Computed values

Rh2O3(II)-type Ga₂O₃, (210) surface; DFT (r2SCAN); valence band maximum below the vacuum level 7.72 eV
TaSbO4 (space group P-1), (1-20) surface; DFT (r2SCAN); valence band maximum below the vacuum level 6.69 eV
SnTeS (space group P2₁/c, monoclinic), (100) surface; r²SCAN+rVV10; valence band maximum below the vacuum level 5.66 eV
chalcopyrite CdSiAs2 (space group I-42d), (110) surface; DFT (r2SCAN); valence band maximum below the vacuum level 5.43 eV
CdGa₄As₄Se (space group R3m, rhombohedral), (11-20) surface; r²SCAN+rVV10; valence band maximum below the vacuum level 5.32 eV
SrAuAs (space group P6₃/mmc, hexagonal), (11-24) surface; DFT (r2SCAN); valence band maximum below the vacuum level 3.62 eV
RbLi₂BO₃ (space group Pnma, orthorhombic), (011) surface; r²SCAN+rVV10; valence band maximum below the vacuum level 3.98 eV
titanite-type CaAlTaO₅, (110) surface; DFT (r2SCAN); valence band maximum below the vacuum level 6.55 eV
SiP₂O₇ (space group P6₃/m, hexagonal), (10-10) surface; DFT (r2SCAN); valence band maximum below the vacuum level 9.48 eV
NaGaTe₂ (space group I4/mcm, tetragonal), (110) surface; r²SCAN+rVV10; valence band maximum below the vacuum level 3.99 eV
antiperovskite Ca3SnO (space group Pm-3m), (110) surface; DFT (r2SCAN); valence band maximum below the vacuum level 1.87 eV
aragonite-type SrCO₃, (101) surface; DFT (r2SCAN); valence band maximum below the vacuum level 5.53 eV
YScSe₃ (space group Cmcm, orthorhombic), (011) surface; r²SCAN+rVV10; valence band maximum below the vacuum level 6.04 eV
Dy₂Se₂S (space group Immm, orthorhombic), (011) surface; r²SCAN+rVV10 (remark: 4f levels left out); valence band maximum below the vacuum level 6.08 eV
BaGe₂O₅ (space group Cmce, orthorhombic), (001) surface; r²SCAN+rVV10; valence band maximum below the vacuum level 5.06 eV
ilmenite-type AgSbO₃, (0001) surface; DFT (r2SCAN); valence band maximum below the vacuum level 5.60 eV
Cs₆PbSe₄ (space group P6₃mc, hexagonal), (10-10) surface; r²SCAN+rVV10; valence band maximum below the vacuum level 2.22 eV
SiSe (space group Pmna, orthorhombic), (010) surface; DFT (r2SCAN); valence band maximum below the vacuum level 4.87 eV
K₄Fe₂O₅ (space group P2₁/c, monoclinic), (001) surface; DFT (r2SCAN); valence band maximum below the vacuum level 1.15 eV
Al₅As₃S₃ (space group Cm, monoclinic), (010) surface; DFT (r2SCAN); valence band maximum below the vacuum level 6.04 eV
monazite-type SrSeO₄, (011) surface; DFT (r2SCAN); valence band maximum below the vacuum level 7.59 eV
GeSiTe₃ (space group P-1, triclinic), (001) surface; DFT (r2SCAN); valence band maximum below the vacuum level 5.55 eV
rock salt RbBr (space group Fm-3m, cubic), (100) surface; DFT (r2SCAN); valence band maximum below the vacuum level 6.13 eV
stannite Cu₂BeSnS₄, (001) surface; r²SCAN+rVV10; valence band maximum below the vacuum level 4.87 eV
BiBO₃ (space group P2₁/c, monoclinic), (100) surface; DFT (r2SCAN); valence band maximum below the vacuum level 5.95 eV
Ca2V2O7 (space group P-1), (100) surface; DFT (r2SCAN); valence band maximum below the vacuum level 7.08 eV
MgMnTiO₄ (space group Imma, orthorhombic), (110) surface; DFT (r2SCAN); valence band maximum below the vacuum level 3.77 eV
Ag₂PbF₈ (space group C2/m, monoclinic), (001) surface; r²SCAN+rVV10; valence band maximum below the vacuum level 7.74 eV
CaCd₃Se₄ (space group I-42m, tetragonal), (102) surface; r²SCAN+rVV10; valence band maximum below the vacuum level 5.90 eV
BaSe3 (space group P-421m), (101) surface; r²SCAN+rVV10; valence band maximum below the vacuum level 4.78 eV
glaserite-type Rb₃NaRu₂O₈, (11-20) surface; DFT (r2SCAN); valence band maximum below the vacuum level 4.51 eV
ZnMoO2 (space group C2/m), (101) surface; DFT (r2SCAN); valence band maximum below the vacuum level 3.93 eV